When Br vacancy in LaSbS2Br2 (P21/c) (site 4e at 0.42 0.12 0.37) is calculated with r²SCAN+rVV10 with HSE06 band edges (remark: further charges may be stable), the photoluminescence linewidth at 300 K for recombination of a valence-band hole with the defect in charge state 0 is 0.52 eV.
We ran r²SCAN with HSE06 band edges on N-site S (SN) in Zn₄P₆ON₁₂ (I4̄3m) (remark: further charges may be stable) and found that its photoluminescence linewidth at 300 K for recombination of a valence-band hole with the defect in charge state -1 is 0.62 eV.